formula	symmetry	functional	lowest ω_opt(Γ) (< 0 if imaginary) [1/cm]
Li3PS4	I-42m	optB88-vdW	93.09
ScIn3Al2N6	Cm	PET-OMat-S (machine-learned potential)	86.70
TiSiO4	Cmmm	rigid-ion Morse (force field)	38.80
KSr2AsI2	P-6m2	DFT (PBE)	39.94